DFT results

crystal, symmetry, system, theory, remark, surface energy [J/m²]
BeB₂O₄, Pna2₁, (110) surface, DFT-r2SCAN, -, 1.10
Pb₃InSe₃Br, Pm-3m, (210) surface, r2SCAN+rVV10, -, 0.29
PtTe, R-3m, (0001) surface, DFT-r2SCAN, -, 0.14
LiMn₂In, F-43m, (111) surface, DFT-r2SCAN, -, 1.20
TaNb₄Fe₄Ge₄, I4/m, (301) surface, DFT-r2SCAN, -, 2.06
GaSnSb, P6₃/mmc, (0001) surface, r2SCAN+rVV10, -, 0.75
V₃CoNi₂Si₃, Amm2, (122) surface, DFT-r2SCAN, -, 2.48
WReC₂, P6₃/mmc, (20-21) surface, DFT-r2SCAN, -, 3.30
Cs₂CuInCl₆, Fm-3m, (111) surface, DFT-r2SCAN, -, 0.12
Cs₃MnCl₅, I4/mcm, (112) surface, r2SCAN+U+rVV10, -, 0.27
RbK₂LiGe₂Si₂, Pnma, (101) surface, DFT-r2SCAN, may be polar, 0.34
hexagonal Ge2Sb2Te5, P-3m1, (0001) surface, r2SCAN+D4, -, 0.12
Co₃Ni₄B₃, P6₃mc, (10-11) surface, DFT-r2SCAN, -, 2.60
Nb₆BiSb, Fmmm, (010) surface, DFT-r2SCAN, -, 1.44
Si₃B₂₂C₄, Cm, (010) surface, DFT-r2SCAN, -, 3.02
AgZnGaSe₃, Cm, (100) surface, r2SCAN+rVV10, may be polar, 0.62
BaB₂C₂, I4/mcm, (101) surface, DFT-r2SCAN, -, 0.89
Co₈Ni₃Pt₅, P4/mmm, (113) surface, DFT-r2SCAN, -, 2.03
CaNbO₃, Pnma, (110) surface, DFT-r2SCAN, -, 1.35
MnRu, Pm-3m, (211) surface, DFT-r2SCAN, -, 2.66
YNiSb, F-43m, "(310) surface, ISPIN = 1", DFT-r2SCAN, -, 1.42
Na2MnFe2(PO4)3, C2/c, (110) surface, r2SCAN+U, may be polar, 0.78
Mg₃Co₂Ru, P-3m1, (10-10) surface, DFT-r2SCAN, -, 1.13
AgSbTe, P3m1, (10-12) surface, r2SCAN+rVV10, -, 0.38
Ag₄TeO₅, I-4m2, (110) surface, DFT-r2SCAN, -, 0.64
cubic PbTiO₃, Pm-3m, (310) surface, DFT-r2SCAN, -, 0.91
TaW₄C₅, Amm2, (001) surface, DFT-r2SCAN, -, 3.59
SrCaFeNbO6, C2/c, (20-1) surface, DFT-r2SCAN, -, 1.30
TiSe5, Cmcm, (041) surface, r2SCAN+rVV10, -, 0.25
ZnGa2S4, Fd-3m, (111) surface, DFT-r2SCAN, may be polar, 0.92
MnFeSi2, P21, (001) surface, DFT-r2SCAN, -, 1.89
Rh₃PtAl₄, P4/mmm, (100) surface, DFT-r2SCAN, -, 1.94